First-principles data

formula & symmetry & system & method & remark & formation enthalpy [eV] \\
\hline
MnCr$_{3}$Hf$_{2}$ & R$\bar{3}$m, No. 166 & neutral Hf vacancy, vs. pure elements, 24 atoms/cell & HSE & doubtful: it includes the strain energy of another functional's geometry & 5.5 \\
NbTi$_{4}$ZrN$_{6}$ & P2/m, No. 10 & neutral N vacancy (site 2 of 4), vs. pure elements, 24 atoms/cell & vdW-DF-cx & doubtful: it includes the strain energy of another functional's geometry & 3.1 \\
Ti2RuRh & Fm-3m & neutral Ti vacancy, 32-atom cell, from the pure elements & MACE-MPA-0 (machine-learned potential) & - & 2.3 \\
Zn$_{2}$CdS$_{3}$ & Cm, No. 8 & neutral Cd vacancy (site 1 of 2), vs. pure elements, 36 atoms/cell & GGA-PBEsol & - & 3.6 \\
TiPd5Si & P4/mmm & neutral Pd-on-Ti antisite, 28-atom cell, from the pure elements & HSE & doubtful: it includes the strain energy of another functional's geometry & 2.1 \\
GaIn$_{5}$P$_{4}$As$_{2}$ & P$\bar{4}$m2, No. 115 & neutral As vacancy, vs. pure elements, 24 atoms/cell & HSE & doubtful: it includes the strain energy of another functional's geometry & 2.7 \\
WMoAl10 & P312 & neutral Al vacancy (site 2 of 5), 36-atom cell, from the pure elements & GGA-PBEsol & - & 2.1 \\
Sn$_{4}$Cu$_{3}$Au & P$\bar{3}$m1, No. 164 & neutral Cu antisite on the Au site, vs. pure elements, 48 atoms/cell & GGA-PBEsol & - & 0.4 \\
Zr2TiMoC4 & R3m & neutral Zr vacancy (site 2 of 2), 32-atom cell, from the pure elements & HSE & doubtful: it includes the strain energy of another functional's geometry & 8.4 \\
Mo$_{3}$Ti$_{3}$Ge$_{2}$Si & P31m, No. 157 & neutral Ti antisite on the Ge site, vs. pure elements, 27 atoms/cell & SevenNet-0 (machine-learned potential) & - & 1.3 \\
CoBaS$_{2}$O$_{8}$ & C2/m, No. 12 & neutral interstitial He atom, vs. pure elements, 36 atoms/cell & HSE & doubtful: it includes the strain energy of another functional's geometry & 0.2 \\
Au$_{14}$MnGe & Amm2, No. 38 & neutral Mn interstitial, vs. pure elements, 32 atoms/cell & MACE-MPA-0 (machine-learned potential) & - & 1.5 \\